Computed values

formula; case; functional; Cu 4s character of the orbital vacated on vertical ionization [%]; C 2s character of the orbital vacated on vertical ionization [%]; residual weight of the vertically ionized orbital after projecting out the occupied free-atom shells [%]; root-mean-square orbital radius r_rms of the electron removed by vertical ionization [Å]
gaseous Cu(CNMe); name: (methyl isocyanide)copper; ωB97M-V//ωB97X-D3(BJ); 73; 9; 15; 1.8